| compound | symmetry | case | theory | remark | result |
|---|---|---|---|---|---|
| monoclinic wolframite NbO4Sc | - | niobium-site bismuth, 1 in every 4 substituted | HSE06 | - | lattice parameter a 4.832 Å; cell parameter along the b axis 5.710 Å; cell parameter along the c axis 5.131 Å; mean distance between the dopant and its 6 nearest neighbours 2.083 Å; change in average atomic volume 2.043 % |
| Se2TeTi | Pm, #6 | - | rev-vdW-DF2 | - | mean atomic volume 23.0 Å³/atom |
| TiP-type PZr | - | zirconium-site hafnium, 1 in every 16 substituted | r²SCAN | - | lattice parameter a 3.707 Å; cell parameter along the c axis 12.54 Å; mean distance between the dopant and its 6 nearest neighbours 2.634 Å; change in average atomic volume -0.271 % |
| Ta3W4Mo | P4/mmm | Bi substituting for Ta (site 2 of 2), 1 in 12 | r²SCAN | - | ΔE_sub 3.69 eV |
| Ag4SrZn | P-6m2, #187 | - | GGA-PBEsol | - | density of states within about 0.4 eV of the Fermi energy 0.403 states/eV per atom |
| InLa3Mg2 | C2/m, #12 | - | GGA-PBEsol | - | density of states within about 0.4 eV of the Fermi energy 0.959 states/eV per atom |
| CS3Te3Y8 | R-3m, #166 | neutral tellurium vacancy defect, supercell of 30 atoms | r²SCAN | - | density of states within about 0.4 eV of the Fermi energy 0.458 states/eV per atom |
| Ba2Sn3S8 | C2/m | neutral Sn vacancy (site 2 of 2), 26-atom cell, from the pure elements | r2SCAN+rVV10+SOC | doubtful: it includes the strain energy of another functional's geometry | ΔEf 2.64 eV |
| Sn5Te6 | C2/m, #12 | tin-site antimony (site 1 of 3), 1 in every 15 substituted | HSEsol | - | density of states within about 0.4 eV of the Fermi energy 0.428 states/eV per atom |
| Hf2Se8TiZr | P2/m, #10 | - | HSE06+D3(BJ) | - | calculated maximum gap around the Fermi energy 0.721 eV; calculated gap between the highest occupied and lowest unoccupied levels 0.721 eV |
| Al3CuY2(10-10) surface | P63/mmc, #194 | 4.8 Å thick film | GGA-PBEsol | - | calculated bandgap 0.00 eV |
| AlNb2Ru6Ti3 | Pmm2, #25 | neutral aluminum antisite on the niobium site (site 2 of 2), supercell of 24 atoms | LDA | - | density of states within about 0.4 eV of the Fermi energy 0.302 states/eV per atom |
| monoclinic O4WZn | - | zinc-site phosphorus, 1 in every 8 substituted | GGA-PBEsol | - | total magnetic moment per cell 1 μ_B |
| SnTe4Zr | P2/m, #10 | isolated sheet, 2 layers thick | r2SCAN+D3(BJ) | - | electron work function 5.44 eV |
| Cd3Hg2S4Se | F222 | Al substituting for Cd (site 2 of 2), 1 in 9 | HSE06 | - | calculated maximum gap around the Fermi energy 0.888 eV; calculated gap between the highest occupied and lowest unoccupied levels 0.000 eV |
| P-AlCTi3 | - | - | r2SCAN+SOC | - | density of states within about 0.4 eV of the Fermi energy 0.637 states/eV per atom |
| CuFePt6 | P4/mmm, #123 | - | GGA-PBEsol | - | lattice parameter a 3.855 Å; cell parameter along the c axis 7.663 Å |
| C3La2Mo2 | C2/m, #12 | - | r²SCAN | - | enthalpy of formation -0.33 eV per atom |
| AlInSi2Sr3(010) surface | Imm2, #44 | 7.2 Å thick film | GGA-PBEsol | - | surface formation energy 0.87 J m-2 |
| Ag2Cu2O3 | Fddd, #70 | oxygen-site arsenic (next to 4 Cu), 1 in every 12 substituted | LDA | - | density of states within about 0.4 eV of the Fermi energy 0.305 states/eV per atom; total magnetic moment per cell 0.000 μ_B; maximum site-projected spin moment 0.000 μ_B |
| CrCuAl | P4/nmm | (100) surface, 8.8 Å film | HSE06 | doubtful: it includes the strain energy of another functional's geometry | surface formation energy 2.39 J m-2 |
| Au2BiMg(110) surface | P4/mmm, #123 | 7.3 Å thick film | r2SCAN+D4 | doubtful: it includes the strain energy of another functional's geometry | surface formation energy 0.71 J m-2 |
| Ba3O8V2 | R-3m, #166 | vanadium-site iridium, 1 in every 8 substituted | GGA-PBEsol | - | ΔE_sub 8.61 eV |
| Al2MnTi | P4/mmm, #123 | neutral aluminum antisite on the manganese site, supercell of 32 atoms | r²SCAN | - | density of states within about 0.4 eV of the Fermi energy 0.632 states/eV per atom; DOS spin polarization near EF -21.56 %; total magnetic moment per cell 21.45 μ_B; maximum site-projected spin moment 3.203 μ_B |